{"compound": "Ti3AlC(001)/m-HfO2(001)/Ti3AlC(001) stack", "system": "Hf atom (bonded to 6 O at 2.01 to 2.49 Å and 1 Al at 3.08 Å; 2.8 Å into the monoclinic HfO2(001) from the electrode's outer plane) in a stack", "method": "LAK ΔSCF on r2SCAN geometries", "remark": "atoms' shifts narrowly missed their lab check; one small model of the interface; the stack's own moments are left out; a final state screened by an electron from the metal, up to 1 eV under the poorly screened one; the oxide's binding energies are probably too high", "E_B^F(Hf 4f, solid) − E_B^V(Hf 4f, HfF4 gas) [eV]": -8.41}
{"compound": "monoclinic HfO2(010) between TiN(001) electrodes with 3.7 more O per nm²", "system": "mean line of the regular Hf atoms 3 to 5.5 Å from the metal in the monoclinic HfO2(010) in a stack", "method": "LAK ΔSCF on r2SCAN geometries", "remark": "one small model of the interface; the oxide's binding energies are probably too high", "E_B^F(Hf 4f, solid) − E_B^V(Hf 4f, HfF4 gas) [eV]": -8.18}
{"compound": "TaN(001)/m-HfO2(001)/TaN(001) stack", "system": "Hf atom (bonded to 6 O at 2.02 to 2.64 Å and 1 N at 2.23 Å; 2.5 Å into the monoclinic HfO2(001) from the electrode's outer plane) in a stack", "method": "LAK ΔSCF on r2SCAN geometries", "remark": "atoms' shifts narrowly missed their lab check; one small model of the interface; the stack has a lower, rebuilt form; a final state screened by an electron from the metal, up to 1 eV under the poorly screened one; the oxide's binding energies are probably too high", "E_B^F(Hf 4f, solid) − E_B^V(Hf 4f, HfF4 gas) [eV]": -7.88}
{"compound": "m-HfO2(001) on a-SiO2", "system": "mean line of the regular Hf atoms inside the monoclinic HfO2 in a stack", "method": "r2SCAN ΔSCF on HSE06 geometries", "remark": "one small model of the interface", "difference of the Hf 4f binding energy from that of gaseous HfF4 (the solid's counted from the valence band maximum of monoclinic HfO2, and the gas's from the vacuum level) [eV]": -10.85}
{"compound": "Pt(111)/amorphous HfO2/Pt(111) stack", "system": "Hf atom (bonded to 4 O at 1.94 to 2.14 Å and 1 Pt at 2.63 Å; 2.3 Å into the amorphous HfO2 from the electrode's outer plane) in a stack", "method": "LAK ΔSCF on r2SCAN geometries", "remark": "atoms' shifts narrowly missed their lab check; one small model of the interface; the stack has a lower, rebuilt form; the oxide's binding energies are probably too high", "E_B^F(Hf 4f, solid) − E_B^V(Hf 4f, HfF4 gas) [eV]": -9.78}
{"compound": "monoclinic HfO2(010) between Mo(110) electrodes", "system": "Hf atom (bonded to 5 O at 1.98 to 2.40 Å; 2.5 Å into the monoclinic HfO2(010) from the electrode's outer plane) in a stack", "method": "LAK ΔSCF on r2SCAN geometries", "remark": "atoms' shifts narrowly missed their lab check; one small model of the interface; a final state screened by an electron from the metal, up to 1 eV under the poorly screened one; the oxide's binding energies are probably too high", "E_B^F(Hf 4f, solid) − E_B^V(Hf 4f, HfF4 gas) [eV]": -8.91}
{"compound": "W(110)/amorphous HfO2/W(110) stack", "system": "Hf atom (bonded to 4 O at 2.00 to 2.04 Å and 1 W at 3.18 Å; 2.5 Å into the amorphous HfO2 from the electrode's outer plane) in a stack", "method": "LAK ΔSCF on r2SCAN geometries", "remark": "atoms' shifts narrowly missed their lab check; one small model of the interface; the stack has a lower, rebuilt form; a final state screened by an electron from the metal, up to 1 eV under the poorly screened one; the oxide's binding energies are probably too high", "E_B^F(Hf 4f, solid) − E_B^V(Hf 4f, HfF4 gas) [eV]": -9.33}
{"compound": "orthorhombic Hf0.5Zr0.5O2 film between (001)-oriented tungsten electrodes, with 6.0 extra oxygen atoms per square nanometer", "system": "Hf atom (bonded to 6 O at 2.01 to 2.15 Å; 3.1 Å into the orthorhombic Hf0.5Zr0.5O2 from the electrode's outer plane that the polarization points away from) in a stack", "method": "LAK ΔSCF on r2SCAN geometries", "remark": "atoms' shifts narrowly missed their lab check; one small model of the interface; the stack has a lower, rebuilt form; the oxide's binding energies are probably too high", "E_B^F(Hf 4f, solid) − E_B^V(Hf 4f, HfF4 gas) [eV]": -8.46}